Simulation summary

formula & space group & system & functional & remark & result \\
\hline
zinc-blende BeS & F-43m & - & PET-OMAD-S (machine-learned potential) & - & mean phonon thermal conductivity κph at a temperature of 300 K 205.5 W m⁻¹ K⁻¹; direction-averaged lattice contribution to the thermal conductivity at room temperature with every element isotopically pure 228.5 W m⁻¹ K⁻¹ \\
TiNbMoGe & P4mm & - & AM05 & - & cell volume per atom 15.7 Å³/atom \\
rhombohedral TiSi3C4 & R3m, No. 160 & - & PET-MAD-S 1.6 (machine-learned potential) & - & minimum optical phonon frequency ω_min at the Γ point (imaginary modes negative) 136.4 1/cm; mean phonon thermal conductivity κph at a temperature of 300 K 175.6 W m⁻¹ K⁻¹; in-plane (⊥ c) lattice thermal conductivity at room temperature 222.6 W m⁻¹ K⁻¹; direction-averaged lattice contribution to the thermal conductivity at room temperature with every element isotopically pure 201.6 W m⁻¹ K⁻¹ \\
Pb2BiInS5 & Cmc21 & - & PBEsol & - & minimum optical phonon frequency ω_min at the Γ point (imaginary modes negative) 26.46 1/cm; one-third of the trace of the high-frequency dielectric tensor 13.26; long-wavelength index of refraction (isotropic average) 3.642 \\
tetragonal MgZn2O3 & I-4m2, No. 119 & (001)-plane biaxial strain: +2% & r2SCAN & - & E(ε) − E(0) 2.834 meV per atom; mean in-plane stress (negative in compression) 1.820 GPa \\
orthorhombic Tl2Au2Se3S & Amm2, No. 38 & [010] axis strained uniaxially by +1.2% & AM05 & - & near-Fermi-level density of states (DOS, window half-width ≈ 0.2 eV) 0.079 states/eV per atom \\
1T-TiSe2 & P-3m1, No. 164 & - & vdW-DF3-opt2 & - & near-Fermi-level density of states (DOS, window half-width ≈ 0.2 eV) 0.314 states/eV per atom; mean Fermi velocity ⟨vF⟩ 3.618 10⁵ m/s \\
rhombohedral NaNbN2 & R-3m, No. 166 & - & PBEsol & - & Hill shear modulus 99.41 GPa; modulus of elasticity (Hill average) 241.2 GPa; single-crystal elastic constant C11 413.3 GPa; single-crystal elastic constant C12 82.98 GPa; single-crystal elastic constant C13 39.48 GPa \\
orthorhombic SrAgPO4 & Cmcm, No. 63 & - & HSE06 & - & largest normal-mode wavenumber at the simulation cell's Brillouin-zone center 1081 1/cm \\
orthorhombic Ta5V & Cmmm, No. 65 & (010)-plane biaxial strain: +2.25% & r2SCAN & - & cell volume per atom 17.6 Å³/atom \\
tetragonal PbCaF4 & P4/mmm, No. 123 & - & PET-MAD-S 1.6+D3(BJ) (machine-learned potential) & - & bulk elastic modulus 79 GPa \\
tetragonal MgAu2GeO4 & I-4, No. 82 & - & HISS & doubtful & calculated E_gap 1.07 eV \\